DFT results

We ran WC on AlIn3N4 [P-43m] and found that its conduction-band effective mass is 0.07 m₀.
We ran GGA-PBEsol on cubic cerium dioxide (under biaxial strain of +0.75% in the (001) plane) (remark: doubtful) and found that its conduction-band effective mass is 3.21 m₀.
When trigonal ScInGaN3 [P3m1, no. 156] is calculated with DFT-LDA, the conduction-band effective mass is 0.34 m₀.
We ran GGA-PBEsol on monoclinic AlBN2 [Cm, no. 8] and found that its conduction-band effective mass is 0.71 m₀.
We ran GLLB-SC on tetragonal InAlP2 [P-4m2, no. 115] and found that its conduction-band effective mass is 0.33 m₀.
When TiSiC2 [P3m1] is calculated with GGA-PBEsol (remark: doubtful), the conduction-band effective mass is 0.26 m₀.
When rhombohedral magnesium cyanamide [R-3m, no. 166] is calculated with r²SCAN, the conduction-band effective mass is 0.94 m₀.
We ran PBE+D3(BJ) on zinc-blende BP [F-43m] (-3% biaxial strain in the (111) plane) and found that its conduction-band effective mass is 0.36 m₀. Experiment gives unstrained BP (zincblende, F-43m) an electron mass of 0.67 m_e (300 K).
We ran GGA-PBEsol on trigonal Al2PSb [P3m1, no. 156] (under biaxial strain of -1.5% in the (0001) plane) and found that its conduction-band effective mass is 0.17 m₀.
We ran r²SCAN on MgZnO2 [P4/mmm] (+3% shear strain between [001] and [100]) and found that its conduction-band effective mass is 0.26 m₀.
We ran GGA-PBEsol on MgCd2Te3 [P3m1] and found that its conduction-band effective mass is 0.09 m₀.
When Cu2O [Pn-3m] (-1% biaxial strain in the (001) plane) is calculated with WC, the conduction-band effective mass is 0.94 m₀. Experimentally, unstrained Cu2O (Pn-3m) has an electron mass of 0.96 m_e.
When Li2CN2 [I4/mmm] (+2% uniaxial strain along [001], other dimensions held) is calculated with GGA-PBEsol, the conduction-band effective mass is 0.72 m₀.
We ran GGA-PBEsol on w-boron nitride and found that its conduction-band effective mass is 0.41 m₀.
When rock-salt magnesia is calculated with DFT-LDA, the conduction-band effective mass is 0.35 m₀.
When rhombohedral LaOF [R-3m] is calculated with GGA-PBEsol (remark: doubtful), the conduction-band effective mass is 1.58 m₀.
We ran AM05 on ScCl3 [Pm-3m] (remark: doubtful) and found that its conduction-band effective mass is 0.77 m₀.
We ran DFT-LDA on wurtzite AlN [P63mc] and found that its conduction-band effective mass is 0.31 m₀.
We ran GGA-PBE on cubic CsK3Cl4 [Pm-3m, no. 221] and found that its conduction-band effective mass is 0.46 m₀.
When antifluorite Li2Te [Fm-3m] (+2.4% uniaxial strain along [111]) is calculated with GGA-PBEsol, the conduction-band effective mass is 0.35 m₀.
We ran GGA-PBE on sphalerite-type cadmium telluride and found that its conduction-band effective mass is 0.05 m₀. Experiment gives it an electron mass of 0.093 m_e (conduction band edge).
We ran DFT-LDA on zinc-blende gallium(III) phosphide [F-43m, no. 216] (under biaxial strain of -1.2% in the (001) plane) and found that its conduction-band effective mass is 0.31 m₀. Experiment gives GaP (F-43m) an electron mass of 0.25 m_e (n-type, cyclotron mass, B along [100], pulsed-field cyclotron resonance).
When tetragonal Na2BrCl [P4/mmm, no. 123] is calculated with DFT-LDA, the conduction-band effective mass is 0.33 m₀.
We ran GLLB-SC on Zn3STe2 [I-4m2] and found that its conduction-band effective mass is 0.13 m₀.